AuSn3Y5 (#193) by DFT-r2SCAN → ρλ product along the least favorable axis 49.4 ×10⁻¹⁶ Ω m², transport spin polarization Pt 24 %
In3Mg3Rh (#12) by DFT-r2SCAN → ρλ product along the least favorable axis 29.0 ×10⁻¹⁶ Ω m²